Computed values

CH3OH(ads) → CH3(ads) + OH(ads) on Ir(111) at an acac precoverage of 3.1 nm⁻² (1.61 nm² cell, acac: acetylacetonate) was studied in RPBE//rev-vdW-DF2 (remark: the layer has a lower arrangement that the search missed; the search may have missed a lower arrangement of the layer; only an estimate, as no saddle converged; it binds differently on the clean surface; the clean surface's cell may differ in width), where its energy of the transition state less that on the clean surface, both relative to the gas equals 0.41 eV.
Within optB88-vdW//rev-vdW-DF2, the dissociation of adsorbed CH3OH into CH3O* and H* on Ru(0001) bearing 1.3 hexafluoroacetylacetonate per nm² (1.59 nm² cell, hfac: hexafluoroacetylacetonate) (remark: the same calculation in rev-vdW-DF2 missed its lab check on clean surfaces' barriers; the barrier may be too high, as the path starts above the reactants' lowest state; the clean surface's cell may differ in width) is found to have an energy of the transition state less that on the clean surface, both relative to the gas of -0.07 eV.
the reaction MoCp2Cl2* → Mo(cyclo[CCHCHCHCH])CpCl2* + H* on Mo(110) precovered with 14.3 Al per nm² (supercell area of 1.75 nm²) was studied in rev-vdW-DF2 (remark: this method missed its lab check on clean surfaces' barriers; it binds differently on the clean surface), where its energy of the transition state less that on the clean surface, both relative to the gas equals 1.41 eV.